DFT results

According to M06-SX, Ba3Fe2GeO9 (space group P-3m1) (on the lattice of Ba3Fe2SnO9) has a theoretical band-gap energy of 0.00 eV.

According to PBEsol, PuGa (space group I4/mmm) (+1.5% uniaxial strain along [110]) has a strain averaged over the two transverse directions of -0.395 %.

At the r2SCAN level, Ge3O4 (space group Pbam) (+3.38% shear strain between [100] and [010]) shows a strain energy of 2.640 meV atom⁻¹ and a σ_shear of 1.867 GPa.

According to SevenNet-0 (machine-learned potential), Sb2Ga2NAs3 (space group P3m1) (remark: without LO-TO splitting) has a highest optical phonon frequency at Γ of 299 cm-1.

At the r2SCAN level, CuMoO4-III (space group P-1) (-2% biaxial strain in the (001) plane) shows a longest Cu bond length in the first coordination shell of 2.006 angstrom and an ε_⊥ (normal to the (001) plane) of 2.043 %.

At the HSE12s level, NbRu5CoAl5 (space group I-4m2) (at 12 GPa) shows a theoretical band-gap energy of 0.00 eV.

At the PBEsol level, RhCo6Pt (space group P4/mmm) (-1.5% biaxial strain in the (100) plane) shows an average volume per atom of 11.5 Å^3/atom.

According to PBEsol, VNi2Zn3 (space group P4/mmm) has a theoretical band-gap energy of 0.00 eV.

According to HSE06, Y4Ag4Se3STe4 (space group Pm) has a theoretical smallest valence-to-conduction band gap at the same k-point of 2.362 eV and a direction-averaged hole mass m_h (harmonic mean) of 0.794 mₑ.

At the PBEsol level, CaZrP2O8 (space group C2/m) shows a theoretical band-gap energy of 3.75 eV.

At the r2SCAN level, Pu2SOF2 (space group P-4m2) (P-4m2 order with 33% unlike pairs) (remark: doubtful) shows a theoretical band-gap energy of 0.00 eV.

According to PBEsol, Al2NP (space group Pmn21) has an average volume per atom of 14.6 Å^3/atom.